Q: What does PBEsol give for a neutral Se-on-S antisite in PtPdSe2S2 in P21/c (24-atom cell)?
A: The theoretical widest DOS gap near the Fermi level E<sub>F</sub> is 0.224 eV and the theoretical HOMO-LUMO energy gap ΔE<sub>HL</sub> is 0.224 eV.

Q: What does HSE06@PBE give for the (11-20) surface of CdZnS2 in R3m (6.0 Å film)?
A: The electron affinity χ is 3.74 eV.

Task: estimate the r²SCAN result for the (100) face of IrTiO<sub>4</sub> in Cmmm, no. 65 (t<sub>film</sub> = 9.6 Å).
Answer: mean density of states in a window of roughly ±0.2 eV centred on E<sub>F</sub> 0.529 states/eV per atom

Q: What does r²SCAN give for ordered Sn<sub>0.5</sub>Ge<sub>0.5</sub>Te in Cm, no. 8?
A: The average volume per atom is 30.5 Å³/atom.

Q: What does PBE give for the (010) face of AlGaLi<sub>2</sub>O<sub>4</sub> in C2/m, no. 12 (t<sub>film</sub> = 5.8 Å)?
A: The surface energy σ is 1.53 J m⁻².

Q: What does PBEsol give for a neutral O vacancy (next to 2 Fe and 2 Sc) in FeScO3 in R32 (40-atom cell)?
A: The net spin magnetisation per cell is 0.000 μB and the largest local spin magnetic moment μ<sub>spin</sub> is 3.449 μB.

Task: estimate the PBEsol result for a (11-20) thin film of Cd<sub>2</sub>SrSb<sub>2</sub> (slab thickness of about 9 Å).
Answer: lattice parameter along the a axis 7.737 Å, cell parameter along the b axis 8.151 Å, average nearest-neighbor distance ⟨d<sub>NN</sub>⟩ 2.924 Å and separation of the outermost nuclei along the surface normal 7.522 Å

Task: estimate the r²SCAN result for ordered Si<sub>0.5</sub>Ge<sub>0.375</sub>Sn<sub>0.125</sub> in Pm, no. 6 (remark: doubtful: so small a gap may close between the k-points).
Answer: theoretical VBM–CBM gap 0.08 eV